Simulation summary

gas-phase reaction GaH2Ph → GaH + C6H6 / ωB97M(2)//PBE0-D3(BJ) (remark: not checked against measurements) / one-step enthalpic barrier at 298 K: 275.7 kJ/mol
non-crystalline HfO2 with 6.7 surface OH groups per square nanometer, reaction O-H* + MoCl5 → O-MoCl4* + HCl at a full inhibitor layer of (dimethylamino)trimethylsilane (bound by SiMe3(NMe2) + H* → SiC3H9* + C2H7N; 2.5 per nm²), less one molecule per cell,, in-plane cell area 1.19 nm² / rev-vdW-DF2//r²SCAN+rVV10 (remark: not checked against measurements; one patch of a glass that a learned potential made) / reaction energy to the fully separated products, referenced to the separated reactants: -1.21 eV
h-boron nitride [P63/mmc], Cl_i / r²SCAN+rVV10 / shortest Cl–N bond length, q = +1: 2.08 Å / shortest Cl–B bond length, q = 0: 2.21 Å / shortest Cl–B bond length, q = -1: 1.90 Å
the reaction Al(C2H5)* → Al* + C2H5* on Al/Co-terminated CoAl(110) / harmonic transition-state theory on r²SCAN+rVV10//rev-vdW-DF2 (remark: the same calculation in rev-vdW-DF2 missed its lab check on barriers; the slab's lower magnetic state isn't used) / log10 kf(200 °C) in s⁻¹: -1.8 / log10 kf(300 °C) in s⁻¹: 0.6 / log10 kf(400 °C) in s⁻¹: 2.3 / 300 °C reverse rate constant per site at unit coverages, log10(k/s⁻¹): 5.7
a-InGaZnO4 (low density, 4.75 g/cc), O atom (neighbours Zn at 1.97 Å (which has 3 O), Zn at 2.06 Å (4 O), In at 2.13 Å (5 O), In at 2.28 Å (5 O); 5.88 Å from the defect) at an O vacancy (charge +1; the missing O was bonded to 2 In, 1 Ga and 1 Zn; nearest metals Ga at 1.9 Å, Zn at 2.4 Å, In at 2.7 Å, In at 2.8 Å and Zn at 3.4 Å) / LAK on r²SCAN geometries (remark: not checked against measurements; a learned potential made the glass; this form is never the stable one in HSE06) / contact hyperfine parameter for O-17: -57.7 MHz / smallest-magnitude principal value of the ¹⁷O hyperfine tensor: -43.7 MHz / ¹⁷O HFC tensor principal value of intermediate magnitude: -44.1 MHz / principal ¹⁷O hyperfine coupling constant of largest magnitude: -85.4 MHz
SiCl3CH3 adsorbate on Ru(0001) / r²SCAN+rVV10//rev-vdW-DF2 (remark: the same calculation in rev-vdW-DF2 missed its lab check) / adsorption energy E_ads (negative = bound): -0.88 eV / reaction energy of formation from gaseous CH4, SiH4, HCl and H2: -3.37 eV
the reaction Ta(NH3)F3* → Ta(NH2)F3* + H* on N-terminated ε-TaN(10-11) / RPBE//rev-vdW-DF2 / energy barrier for the surface reaction from the adsorbed initial state: 0.87 eV
wurtzite GaN [P63mc], Cl on N's site, charge +2 / r²SCAN + T-matrix (remark: not checked against measurements; the defect's scattering is probably a little low; a weak resonance can come from the cell's size) / phonon frequency at the scattering resonance: 3.2 THz
CNH adsorbate on Ir(111) / rev-vdW-DF2 / net Bader charge of the adsorbate: -0.03 e / ΔΦ (after minus before adsorption) at one adsorbate per 1.03 nm²: -0.79 eV / highest harmonic vibrational frequency of the adsorbate: 3621 1/cm
a-Si3N4 with 4.3 NH2/nm² and 4.3 NH/nm², reaction [C2F3O2]* + Ru(EtCp)2 → EtCp* + [C2F3O2]Ru(EtCp) (Ru(EtCp)2 = bis(ethylcyclopentadienyl)ruthenium) at a full inhibitor layer of CF3COOH (bound by CF3COOH + NH2* → C2O2F3* + NH3; 3.4 per nm²), 1.16 nm² slab cell, gas phase at 10 Pa / transition-state theory on r²SCAN+rVV10 (remark: not checked against measurements; a structure isn't fully relaxed; from a constrained structure, not a true saddle; its edge-sharing tetrahedra may be unusually reactive; one patch of a glass that a learned potential made; other bonds change too; the slab has a lower form; with estimated vibrations) / lg(A/s⁻¹) for the forward reaction of the adsorbed reactant, T = 250 °C: 12.9 / log10 of the surface reaction rate constant relative to the adsorbed state, k in s⁻¹, T = 250 °C: -42.5
Y (single atom) / free-standing pristine 1L 1H-MoS2 / RPBE on r²SCAN+rVV10 geometries (remark: not checked against measurements) / through-sheet diffusion barrier from where the atom lands: 4.74 eV
Rh2B [Pnma], r2SCAN structure, axes b < a < c / GGA-PBEsol / ballistic conductance per unit area across the (001) plane: 0.511 ×10¹⁵ S/m² / ballistic conductance per unit area across the (100) plane: 0.619 ×10¹⁵ S/m² / ballistic conductance per unit area across the (010) plane: 0.626 ×10¹⁵ S/m² / ballistic conductance per unit area across the (110) plane: 0.631 ×10¹⁵ S/m² / ballistic conductance per unit area across the (101) plane: 0.597 ×10¹⁵ S/m² / ballistic conductance per unit area across the (011) plane: 0.613 ×10¹⁵ S/m²
N on S's site in free-standing monolayer WS2 (2H) under 2% biaxial compression / rev-vdW-DF2 (remark: a lower bound, as the guest's own compounds aren't counted; not checked against measurements) / defect formation energy in the neutral charge state, W-rich limit, N2 gas as the N reservoir: 0.28 eV / defect formation energy in the neutral charge state, S-rich limit, N2 gas as the N reservoir: 1.51 eV
CH3C(O)CO adsorbate on Cu(111) / rev-vdW-DF2 / net Bader charge of the adsorbate: -0.71 e / ΔΦ (after minus before adsorption) at one adsorbate per 0.9 nm²: -0.50 eV / highest harmonic vibrational frequency of the adsorbate: 3067 1/cm
amorphous indium-gallium oxide (1:1 In:Ga), In atom (bonded to 5 O at 2.06 to 2.43 Å), non-defective cell, melt-quench realization 4 / r²SCAN (remark: such values missed their lab check, which had only other elements; a learned potential made the glass) / C_Q(¹¹⁵In): -166 MHz / ηQ: 0.72
dried amorphous SiO2, with strained, exposed Si and 1.4 free OH per nm², C atom (in C6H10; bonded to 2 C, and to O of the surface) of reacted 3-hexyne (inserted into a surface Si-O bond), coverage 0.69 per nm² / r²SCAN+rVV10 (remark: one small patch, and a learned potential made the glass; the surface is metastable, as it has a lower form; other products may be lower) / C-C bond length (min): 1.34 Å / maximum C–C bond length: 1.50 Å / bond length between adsorbate C and surface O: 1.39 Å / height along the surface normal, measured from the adsorbate-free slab's topmost heavy atom: -0.3 Å